1. GaAlSb2 in P-4m2, C on Al's site, an ordered alloy: r²SCAN+rVV10 unpaired electrons (charge +1) 0.0, unpaired electrons (charge 0) 1, unpaired electrons (charge -1) 0.0, local moment on the C atom (charge 0, in its PAW sphere) 0.12 μB